compound	symmetry	system	theory	result
trigonal Y2IrPd3In2	P3m1	iridium-193 Mössbauer spectra	r2SCAN	quadrupole splitting (Ir) -0.75 mm/s; field gradient Vzz (Ir) -4.87 ×10²¹ V/m²; field gradient's asymmetry (Ir) 0.00
orthorhombic La11Au4Al9	Cmmm	gold-197 Mössbauer spectra	r2SCAN	quadrupole splitting (Au) 4.13 mm/s; field gradient Vzz (Au) 38.1 ×10²¹ V/m²; field gradient's asymmetry (Au) 0.36